First-principles data

antipolar Pbca HfO2 co-doped with 6.25% Al and 6.25% Sc on the cation sublattice and charge-compensated by 3.12% vacancies on the O sublattice, fully relaxed Hf28Al2Sc2O62 supercell, one special quasi-random structure
functional: LDA
remark: not checked against measurements
smallest of the three pseudocubic lattice parameters: 4.950 Å
middle pseudocubic lattice parameter: 4.988 Å
max(apc, bpc, cpc): 5.127 Å

HfO2:Ca (3.12 cat%) in the monoclinic P21/c phase with compensating V_O on 1.56% of sites, polar-phase (001) in-plane lattice, ε∥ = -1%, this phase in its lowest-energy epitaxial orientation, single quasirandom Hf31CaO63 supercell
functional: LDA
remark: not checked against measurements
smallest of the three pseudocubic lattice parameters: 4.931 Å
middle pseudocubic lattice parameter: 5.133 Å
max(apc, bpc, cpc): 5.268 Å

ZrO2 in the monoclinic P21/c phase with cation-site fractions of 3.12% La and 3.12% Al and a compensating O-site vacancy fraction of 1.56%, fully relaxed Zr30LaAlO63 supercell, one special quasi-random structure
functional: HSE06
remark: not checked against measurements
smallest of the three pseudocubic lattice parameters: 5.151 Å
middle pseudocubic lattice parameter: 5.187 Å
max(apc, bpc, cpc): 5.334 Å

antipolar o-Hf0.5Zr0.5O2 (Pbca) with 3.12% of cation sites occupied by Lu and 3.12% by Ta, fully relaxed Hf15Zr15LuTaO64 supercell, one special quasi-random structure
functional: LDA
remark: not checked against measurements
smallest of the three pseudocubic lattice parameters: 4.968 Å
middle pseudocubic lattice parameter: 5.018 Å
max(apc, bpc, cpc): 5.193 Å

polar orthorhombic (Pca21) HfO2 with Sr on 3.12% of the cation sites and compensating vacancies on 1.56% of the O sites, clamped to the polar phase's (111) plane at +2% biaxial strain, in its own lowest orientation, one quasi-random Hf31SrO63 cell
functional: PBEsol
remark: not checked against measurements
smallest of the three pseudocubic lattice parameters: 5.065 Å
middle pseudocubic lattice parameter: 5.097 Å
max(apc, bpc, cpc): 5.286 Å

Ti-doped polar orthorhombic ZrO2 (Pca2₁) with Ti on 6.25% of cation sites, polar-phase (001) in-plane lattice, ε∥ = +3%, this phase in its lowest-energy epitaxial orientation, single quasirandom Zr30Ti2O64 supercell
functional: LDA
remark: not checked against measurements
smallest of the three pseudocubic lattice parameters: 4.904 Å
middle pseudocubic lattice parameter: 5.145 Å
max(apc, bpc, cpc): 5.357 Å

monoclinic (P21/c) ZrO2 with Ce on 6.25% of the cation sites, clamped to the polar phase's (001) plane at -2% biaxial strain, in its own lowest orientation, one quasi-random Zr30Ce2O64 cell
functional: r²SCAN
remark: not checked against measurements
smallest of the three pseudocubic lattice parameters: 4.997 Å
middle pseudocubic lattice parameter: 5.199 Å
max(apc, bpc, cpc): 5.431 Å

Ta,N-codoped monoclinic HfO2 (P21/c) with Ta on 12.5% of cation sites and N on 6.25% of anion sites, fully relaxed Hf28Ta4O60N4 supercell, one special quasi-random structure
functional: r²SCAN
remark: not checked against measurements
smallest of the three pseudocubic lattice parameters: 5.098 Å
middle pseudocubic lattice parameter: 5.157 Å
max(apc, bpc, cpc): 5.292 Å

Ba-doped tetragonal (P42/nmc) Hf0.5Zr0.5O2 with Ba on 3.12% of cation sites and compensating vacancies on 1.56% of O sites, polar-phase (111) in-plane lattice, ε∥ = +1%, this phase in its lowest-energy epitaxial orientation, single quasirandom Zr16Hf15BaO63 supercell
functional: LDA
remark: not checked against measurements; the tetragonal cell is distorted, and is tetragonal only on average
smallest of the three pseudocubic lattice parameters: 5.079 Å
middle pseudocubic lattice parameter: 5.086 Å
max(apc, bpc, cpc): 5.114 Å

monoclinic (P21/c) HfO2 with Si on 6.25% of the cation sites and Ce on 6.25% of the cation sites, stress-free, one quasi-random Hf28Si2Ce2O64 cell
functional: PBEsol
remark: not checked against measurements
smallest of the three pseudocubic lattice parameters: 5.115 Å
middle pseudocubic lattice parameter: 5.133 Å
max(apc, bpc, cpc): 5.349 Å

Y,H-codoped monoclinic Hf0.5Zr0.5O2 (P21/c) with Y on 3.12% of cation sites and H on 1.56% of anion sites, fully relaxed Zr16Hf15YO63H supercell, one special quasi-random structure
functional: HSE06
remark: not checked against measurements
smallest of the three pseudocubic lattice parameters: 5.148 Å
middle pseudocubic lattice parameter: 5.188 Å
max(apc, bpc, cpc): 5.320 Å

polar orthorhombic (Pca21) ZrO2 with Mg on 3.12% of the cation sites and compensating vacancies on 1.56% of the O sites, polar-phase (111) in-plane lattice, ε∥ = +2%, this phase in its lowest-energy epitaxial orientation, single quasirandom Zr31MgO63 supercell
functional: PBEsol
remark: not checked against measurements
smallest of the three pseudocubic lattice parameters: 5.092 Å
middle pseudocubic lattice parameter: 5.107 Å
max(apc, bpc, cpc): 5.296 Å